Crystal  Case  Functional  Remark  Average energy of the lowest majority-spin Ta d-like level in the conduction band referenced to the VBM [eV]  Bottom of the lowest majority-spin Ta d level in the conduction band, above the valence band edge [eV]  Upper band edge of the lowest majority-channel Ta d state in the conduction band relative to the VBM [eV]  Occupancy of the lowest majority-spin Ta d level in the conduction band [%]  Share on Ta of the lowest majority-spin Ta d level in the conduction band [%]
monoclinic β-Ga2O3 (C2/m) with 4.17% of the Ga atoms replaced by Ta (1.6×10²¹ cm⁻³)  neutral dopant in a periodic supercell, site coordinated by 6 O, undoped r2SCAN lattice parameters, Cs site symmetry, without SOC  r2SCAN meta-GGA  not checked against measurements  3.47  3.23  3.55  100  74